DFT results

GeSi2N4 (space group R3m) (+2.4% uniaxial strain along [1-100], other dimensions held) was studied in HSE06@PBE, where its calculated min. direct gap equals 3.615 eV.